Calculated properties

According to r²SCAN+D3(BJ), BaSrScSbO6 in F-43m (remark: doubtful: the cell and its end members may not have kept one structure) has an enthalpy of mixing ΔH_mix from the Fm-3m end members Ba2ScSbO6 and Sr2ScSbO6 of 5.366 meV atom⁻¹.